Computed values

tetragonal niobium nitride (Nb4N3) [I4/mmm], F interstitial defect (F_{i}), additional low-energy F_i geometry, neighbours Nb ×6 and N ×5, nearest pristine-lattice Nb site at 1.90 Å
functional: r2SCAN
remark: not checked against measurements; the lowest interstitial has a host atom off its site, which may take a high barrier to reach
energy relative to the most stable r2SCAN site (F with 6 Nb and 6 N neighbors, host N displaced off the lattice sites) excluding zero-point energy: 0.21 eV

NbC [Fm-3m], interstitial Cl, another low site, Cl takes a site of C and pushes that atom out, Cl next to 6 Nb and 7 C, host C displaced off the lattice sites, 0.12 Å from the nearest ideal C site
functional: r2SCAN
remark: not checked against measurements; the small cell strains the interstitial, raising its energy
energy relative to the most stable r2SCAN site (Cl with 6 Nb and 6 C neighbors, host C displaced off the lattice sites) excluding zero-point energy: 0.09 eV